The complex formed by H at an interstitial site and N on the B site in h-BN (P6₃/mmc, #194) (at the measured lattice, charge 0, spin 1/2, about Cs symmetry, nucleus: B with 3 N at 1.43 to 1.44 Å, 2.44 Å from the atom with the most spin, mean of 2 alike) was studied in DD-PBE0 on HSE06 geometries, where its isotropic ¹¹B hyperfine coupling a equals 12.4 MHz, its axial ¹¹B hyperfine coupling b (A∥ = a + 2b) equals 2.72 MHz, its quadrupole coupling eQVzz/h of ¹¹B equals 3.66 MHz and its net spin on the atom (in its Voronoi cell) equals 0.018 electrons.